1. rhombohedral Ga₅N₃As₂ (R3m), at 7.5 GPa: DFT-r2SCAN V/N 14.6 Å³/atom
2. SiSTe (R-3m): r2SCAN+rVV10 V/N 22.7 Å³/atom